Calculated properties

We ran rev-vdW-DF2 on NHNH* dissociation to NHN* + H* at the (0001) surface of ruthenium (remark: not checked against measurements) and found that its reaction energy relative to isolated adsorbed species, without coadsorbate interactions is -0.15 eV. We ran rev-vdW-DF2 on SiH2F2* dissociation to SiH2F* + F* at the (111) surface of molybdenum (remark: not checked against measurements) and found that its reaction energy relative to isolated adsorbed species, without coadsorbate interactions is -1.13 eV.